formula & case & method & remark & proportion of the vibrational mode's kinetic energy localised on the boron of the defect & modal KE fraction (N neighbour, 1.66 Å from defect B) & modal KE fraction (N neighbour, 1.65 Å from defect B) & modal KE fraction (N neighbour, 1.68 Å from defect B) & modal KE fraction (N neighbour, 1.67 Å from defect B) & inclination to the c axis of the motion of the boron atom in the defect [deg] \\
\hline
wurtzite GaN & (B_{Ga}–Fe_{Ga}) defect complex, charge 0, C1 symmetry, local vibrational mode: the 2nd highest of 7 & r2SCAN meta-GGA & may lie within the host's longitudinal optical band & 0.35 & 0.13 & 0.11 & 0.08 & 0.03 & 48 \\